First-principles data

Calculations on Li2O (#62) (at 16 GPa) with MVS yield a harmonic mean of the directional hole effective masses of 1.504 m_0.
With LAK, we obtain for Ge6SnSe8 (R-3) (+2.4% shear strain between [1-100] and [0001]) (remark: doubtful) a harmonic mean of the directional hole effective masses of 0.975 m_0.
Calculations on SrZrO3 (#63) (+1.8% shear strain between [100] and [001]) with DFT (PBEsol) (remark: doubtful) yield a harmonic mean of the directional hole effective masses of 1.817 m_0.
With HSE06 hybrid DFT, we obtain for SnS2O8 (C2/m) (remark: doubtful) a harmonic mean of the directional hole effective masses of 5.023 m_0.
With AM05, we obtain for Al2TeSe2 (#1) (on the lattice of Ga2TeSe2) (remark: doubtful) a harmonic mean of the directional hole effective masses of 0.584 m_0.
With vdW-DF2, we obtain for MgHgTe2 (#31) (+0.75% uniaxial strain along [010]) a harmonic mean of the directional hole effective masses of 0.418 m_0.
Calculations on CuRhSnSe4 (#74) with r2SCAN meta-GGA yield a harmonic mean of the directional hole effective masses of 0.741 m_0.
Calculations on monoclinic benzene (C6H6) (-1.5% biaxial strain in the (001) plane) with optB88-vdW (remark: doubtful) yield a harmonic mean of the directional hole effective masses of 2.612 m_0.
With r2SCAN+D3(BJ), we obtain for BiSF (#156) a harmonic mean of the directional hole effective masses of 0.907 m_0 and a median of the energy distribution of optical transitions of 4.909 eV.
Calculations on Ba2SrCl6 (#189) with r2SCAN meta-GGA yield a harmonic mean of the directional hole effective masses of 1.283 m_0, a G_VRH of 18.09 GPa, a modulus of elasticity (Hill average) of 47.06 GPa, an elastic constant C11 of 64.49 GPa and an elastic constant C12 of 31.95 GPa.
With DFT (PBEsol), we obtain for Li2PdS2 (Cmc21) a harmonic mean of the directional hole effective masses of 0.878 m_0, a G_VRH of 14.83 GPa, a modulus of elasticity (Hill average) of 40.24 GPa and a Poisson's ratio (Hill) of 0.357.
Calculations on AlB2N3 (#12) (at 1.5 GPa) with rev-vdW-DF2 (remark: doubtful) yield a harmonic mean of the directional hole effective masses of 1.025 m_0.
Calculations on Sr2YBiO2Te3 (#8) (-2.4% biaxial strain in the (001) plane) with DFT (PBEsol) yield a harmonic mean of the directional hole effective masses of 0.501 m_0, a total energy per atom referenced to zero strain of 8.918 meV per atom and an average of the two in-plane principal stresses (tension taken as positive) of -2.253 GPa.
Calculations on SnCdSeTe (#186) (on the lattice of SnZnSeTe) with rev-vdW-DF2 (remark: doubtful: the gap is so narrow that the bands may be inverted) yield a harmonic mean of the directional hole effective masses of 0.351 m_0.
Calculations on Ca2ZrO2Se2 (#139) with DFT (PBEsol) yield a harmonic mean of the directional hole effective masses of 0.369 m_0, a G_VRH of 54.96 GPa, a modulus of elasticity (Hill average) of 135.5 GPa, an elastic constant C11 of 230.8 GPa and an elastic constant C12 of 71.72 GPa.
Calculations on SrGe2I6 (#12) (+1% biaxial strain in the (001) plane) with DFT-LDA (remark: doubtful) yield a harmonic mean of the directional hole effective masses of 0.733 m_0.
Calculations on CaWO4 (#88) with AM05 (remark: doubtful) yield a harmonic mean of the directional hole effective masses of 2.151 m_0.
With r2SCAN+D3(BJ), we obtain for H4CuO2Cl2 (#53) (remark: doubtful) a harmonic mean of the directional hole effective masses of 3.645 m_0.
With r2SCAN meta-GGA, we obtain for FrKMnF5 (Pmmm) (+5.4% shear strain between [001] and [100]) (remark: doubtful) a harmonic mean of the directional hole effective masses of 2.645 m_0.
With rVV10, we obtain for C3HClTe3 (#14) (at 2 GPa) a harmonic mean of the directional hole effective masses of 1.077 m_0.
With DFT (PBEsol), we obtain for K2AcBiS4 (P2/m) (remark: doubtful) a harmonic mean of the directional hole effective masses of 1.133 m_0.
Calculations on K4Cu2AsSb (#38) (-1% uniaxial strain along [100]) with r2SCAN meta-GGA (remark: doubtful) yield a harmonic mean of the directional hole effective masses of 1.674 m_0.
Calculations on Ca2LaNbO6 (C2/m) with r2SCAN meta-GGA yield a harmonic mean of the directional hole effective masses of 2.314 m_0.
Calculations on MgHgZn2TeSe3 (Cm) (+3% biaxial strain in the (001) plane) with DFT (PBEsol) yield a harmonic mean of the directional hole effective masses of 0.205 m_0, a total energy per atom referenced to zero strain of 7.275 meV per atom and an average of the two in-plane principal stresses (tension taken as positive) of 1.481 GPa.